| Crystal | Space group | Theory | DOS at EF [per eV per atom] |
|---|---|---|---|
| orthorhombic RuMn3Ti4 | No. 47 | r2SCAN meta-GGA | 0.65 |
| tetragonal AlZn2CaSi | No. 119 | r2SCAN meta-GGA | 0.17 |
| orthorhombic CoCaB4 | No. 55 | r2SCAN meta-GGA | 0.13 |
| trigonal OsFeSrO6 | No. 149 | r2SCAN+U | 0.25 |
| triclinic OsEuO4 | No. 2 | r2SCAN meta-GGA | 0.46 |
| monoclinic Au2PtBa6O | No. 14 | r2SCAN meta-GGA | 0.57 |
| monoclinic Pd2Ni2Hf3As4 | No. 6 | r2SCAN meta-GGA | 0.096 |
| orthorhombic Ga3Rh4Ni | No. 47 | r2SCAN meta-GGA | 0.32 |
| SrCaMnRuO6 | P21 | r2SCAN+U | 0.094 |
| tetragonal Au3RhLa2Ge4 | No. 115 | r2SCAN meta-GGA | 0.54 |
| orthorhombic SnNi5Sc6 | No. 65 | r2SCAN meta-GGA | 0.69 |
| Ti3Pd6Sn | P-1 | r2SCAN meta-GGA | 0.57 |
| orthorhombic Ga5CoSc3 | No. 38 | r2SCAN meta-GGA | 0.22 |
| hexagonal InAgZr | No. 194 | r2SCAN meta-GGA | 0.75 |
| face-centered cubic Rb | - | r2SCAN meta-GGA | 0.84 |
| orthorhombic In3Ba4Si | No. 25 | r2SCAN meta-GGA | 0.24 |
| ZrNb3 | Cmcm | r2SCAN meta-GGA | 1.29 |
| tetragonal Cu2HoSi2 | No. 139 | r2SCAN meta-GGA | 0.22 |
| CuAu14Zn | Amm2 | r2SCAN meta-GGA | 0.26 |
| monoclinic CrVAs4 | No. 8 | r2SCAN meta-GGA | 0.23 |
| rhombohedral InAg2Sr4 | No. 166 | r2SCAN meta-GGA | 0.63 |
| rhombohedral Co9Hf2La | No. 166 | r2SCAN meta-GGA | 0.94 |
| cubic ZnCuPdZr | No. 216 | r2SCAN meta-GGA | 0.70 |
| orthorhombic Al3GaV12 | No. 47 | r2SCAN meta-GGA | 1.10 |
| orthorhombic SnAu5Sc6 | No. 71 | r2SCAN meta-GGA | 0.64 |
| tetragonal GaRhSr | No. 129 | r2SCAN meta-GGA | 0.21 |
| YSc2Sb | Cmcm | r2SCAN+rVV10 | 0.85 |
| rhombohedral Rh9LaBa2 | No. 166 | r2SCAN meta-GGA | 0.92 |
| U2Ga3Al | P63/mmc | r2SCAN meta-GGA | 0.42 |
| monoclinic Al11InMg17 | No. 8 | r2SCAN meta-GGA | 0.31 |
| orthorhombic GaMn3V2 | No. 65 | r2SCAN meta-GGA | 0.40 |
| monoclinic VMn2Tl3Te6 | No. 12 | r2SCAN+rVV10 | 0.39 |